DFT results

reaction Mo((CH3)3CN)2(N(CH3)2)* → Mo((CH3)3CN)2* + N(CH3)2* on Mo/N-terminated β-Mo2N(001) by RPBE//rev-vdW-DF2 (remark: this method puts whole depositions too far uphill; the program warned about an electronic state) -> ΔE_r (each adsorbed species calculated separately) -0.28 eV
SiOCH model surface of methylated a-SiO2 (2.8 Si-CH3/nm², 1.4 OH/nm²), reaction O-H* + Ru(EtCp)2 → O-Ru(EtCp)* + EtCpH (Ru(EtCp)2 = bis(ethylcyclopentadienyl)ruthenium) at a full inhibitor layer of benzoic acid (bound by PhCOOH + OH* → C7H5O2* + H2O; 0.7 per nm²), A = 1.45 nm² per cell by ωB97M-V//r2SCAN+rVV10 (remark: not checked against measurements; one patch of a glass that a learned potential made; the slab may have a lower form) -> reaction energy before product desorption, relative to the separated reactants 1.11 eV